Computed values

ZnGeCSe (space group No. 160), Br dopant on a Se site, on 1 of 7 sublattice sites
functional: rev-vdW-DF2
remark: doubtful: it includes the strain energy of another functional's geometry
substitution energy: 0.11 eV

AgAlO2 (silver aluminium oxide) (space group No. 194), Sn dopant on an Al site, on 1 of 8 sublattice sites
functional: MACE-MPA-0 (machine-learned potential)
substitution energy: 4.27 eV

ordered Ge0.25Si0.75C (space group No. 156), N dopant on a C site (site 1 of 4), on 1 of 16 sublattice sites
functional: PET-OMat-S (machine-learned potential)
substitution energy: -0.88 eV

Ti7WC4 (space group No. 160), Cl dopant on a C site (next to 6 Ti), on 1 of 8 sublattice sites
functional: PET-MAD-S 1.6 (machine-learned potential)
substitution energy: 1.66 eV

CuAl2S4, Ge substituting for Al (4-fold site) in a sheet, 1 in 8
functional: AM05
remark: doubtful: it includes the strain energy of another functional's geometry
substitution energy: 1.80 eV

Si5C (space group No. 119), As dopant on a C site, on 1 of 5 sublattice sites
functional: DFT-PBE
remark: doubtful: it includes the strain energy of another functional's geometry
substitution energy: -1.78 eV

In2GaAl3N6 (space group P3m1), Hg substituting for Al (site 2 of 3), 1 in 9
functional: DFT-PBE
substitution energy: 6.01 eV

NaCl-type silver monochloride, Cs dopant on an Ag site, on 1 of 16 sublattice sites
functional: DFT-PBEsol
substitution energy: -3.05 eV

Si3As4 (space group No. 159), Al dopant on a Si site (site 2 of 2), on 1 of 12 sublattice sites
functional: PW91
remark: doubtful: it includes the strain energy of another functional's geometry
substitution energy: -0.74 eV

KRbWCl6 (space group No. 216), Bi dopant on a W site, on 1 of 4 sublattice sites
functional: DFT-PBEsol
substitution energy: -1.06 eV

Ti2P (space group No. 157), Se dopant on a P site (site 2 of 2), on 1 of 9 sublattice sites
functional: DFT-PBE
remark: doubtful: it includes the strain energy of another functional's geometry
substitution energy: 1.01 eV

B2 cobalt monoaluminide, Ru dopant on an Al site, on 1 of 16 sublattice sites
functional: PET-OMat-S (machine-learned potential)
substitution energy: 2.36 eV

Ta2NbC3 (space group No. 164), W dopant on a Nb site, on 1 of 4 sublattice sites
functional: DFT (LDA)
remark: doubtful: it includes the strain energy of another functional's geometry
substitution energy: 1.56 eV

Zn2PBr (space group No. 160), S dopant on a P site, (0001) biaxial strain ε_∥ = +1% (ordered-cell indexing), 1 of 7 sublattice sites
functional: DFT-PBE
substitution energy: -0.25 eV

Ge (germanium), Sb on a lattice site, on 1 of 32 sublattice sites
functional: DFT-PBE
remark: doubtful: it includes the strain energy of another functional's geometry
substitution energy: 0.77 eV

CsCl-type LaZn, Cu dopant on a Zn site, on 1 of 16 sublattice sites
functional: PET-OMAD-S (machine-learned potential)
substitution energy: 0.28 eV

WRuO4 (space group No. 65), F dopant on an O site (next to 2 Ru and 1 W), -2% biaxial strain in the (010) plane ({110} in the parent tetragonal cell), 1/16 doping
functional: DFT-PBEsol
remark: doubtful: it includes the strain energy of another functional's geometry
substitution energy: 0.31 eV

CaMgF4 (space group No. 123), Sc dopant on a Ca site, on 1 of 4 sublattice sites
functional: DFT-r2SCAN
substitution energy: 1.81 eV

HfSn3S8 (space group No. 8), Sb dopant on a Sn site (site 3 of 3), on 1 of 6 sublattice sites
functional: DFT (LDA)
remark: doubtful: it includes the strain energy of another functional's geometry
substitution energy: 0.88 eV

ordered Ga0.75Al0.25N (space group No. 156), C dopant on a N site (site 3 of 4), on 1 of 16 sublattice sites
functional: PBE+D3(BJ)
remark: doubtful: it includes the strain energy of another functional's geometry
substitution energy: 4.50 eV

Ge11Si3 (space group No. 1), In dopant on a Ge site (site 6 of 11), on 1 of 22 sublattice sites
functional: DFT-PBE
remark: doubtful: it includes the strain energy of another functional's geometry
substitution energy: 0.59 eV

vacancy-ordered double perovskite cesium hexachlorostannate(IV) (space group No. 225), Al dopant on a Sn site, on 1 of 4 sublattice sites
functional: DFT-PBE
substitution energy: -0.17 eV

Si5C3 (space group No. 215), Mn dopant on a Si site (next to 4 Si), on 1 of 20 sublattice sites
functional: DFT-PBE
remark: doubtful: it includes the strain energy of another functional's geometry
substitution energy: 2.21 eV

SnGeSi3 (space group R3m), In substituting for Sn (site 2 of 2), 1 in 6
functional: PET-MAD-S 1.6 (machine-learned potential)
substitution energy: 0.31 eV

ordered Ga0.5Al0.5P (space group No. 115), Si dopant on a Ga site, on 1 of 8 sublattice sites
functional: PET-OMAD-S (machine-learned potential)
substitution energy: 0.35 eV

TaWTe4 (space group No. 187), Ga dopant on a W site, on 1 of 4 sublattice sites
functional: PET-MAD-S 1.6 (machine-learned potential)
remark: doubtful: it includes the strain energy of another functional's geometry
substitution energy: 1.34 eV

LiAlS2 (space group R3m), Sn substituting for Al, 1 in 7
functional: rSCAN
remark: doubtful: it includes the strain energy of another functional's geometry
substitution energy: 2.51 eV

YSc7N8 (space group No. 10), C dopant on a N site (site 2 of 4), on 1 of 16 sublattice sites
functional: DFT-PBE
remark: doubtful: it includes the strain energy of another functional's geometry
substitution energy: 4.09 eV

GaAlO3 (space group No. 161), Si dopant on an Al site, on 1 of 8 sublattice sites
functional: DFT-PBEsol
substitution energy: 3.43 eV

SrGe2 (strontium digermanide) (space group No. 164), La dopant on a Sr site, on 1 of 9 sublattice sites
functional: DFT-r2SCAN
remark: doubtful: it includes the strain energy of another functional's geometry
substitution energy: -0.11 eV

Ca2ZnGe3H2 (space group No. 6), Sr dopant on a Ca site (site 1 of 2), on 1 of 8 sublattice sites
functional: DFT-PBEsol
remark: doubtful: it includes the strain energy of another functional's geometry
substitution energy: -0.17 eV

MgCd2ZnSe4 (space group I-4), Al substituting for Mg, 1 in 4
functional: DFT-PBE
substitution energy: 1.56 eV